With GLLB-SC, we obtain for Ba2I3Br [P-3m1] a calculated smallest direct gap of 5.321 eV.
Calculations on Cu4ZnHgGe2S2Se6 [Cm] with DFT-HSE06 yield a calculated smallest direct gap of 0.859 eV.
Calculations on SnSc4Te7 [P-3m1] with DFT-HSE06 yield a calculated smallest direct gap of 1.362 eV.
Calculations on XeF2 [I4/mmm] with DD-PBE0 yield a calculated smallest direct gap of 7.278 eV.